Computed values

Calculations on the O_P defect in zincblende InP (space group F-43m, no. 216) (charge 0, spin 1/2, about Td symmetry) with r²SCAN on HSE06 geometries yield a total net spin on indium atoms of 0.47 electrons, a total net spin on oxygen atoms of 0.09 electrons and a total net spin on phosphorus atoms of 0.44 electrons. With r²SCAN on HSE06 geometries, we obtain for the V_O defect in c-In2O3 (charge +1, spin 1/2, about C1 symmetry) (remark: probably depends on the cell's size) a total net spin on indium atoms of 0.46 electrons and a total net spin on oxygen atoms of 0.54 electrons. With HSE06 hybrid DFT, we obtain for In on Si's site next to Sn on Si's site in diamond cubic Si (space group Fd-3m) (charge 0, spin 1/2, about C3v symmetry) a total net spin on indium atoms of 0.15 electrons, a total net spin on silicon atoms of 0.59 electrons and a total net spin on tin atoms of 0.26 electrons.